PBEsol run on SnSi2O6 in C222, orthorhombic, P2 configuration, 33% heteroatomic pairs (remark: doubtful: a label or description may not fit the structure that was computed) finished: energy relative to the C222 ordering with 67% unlike pairs = 17.64 meV per atom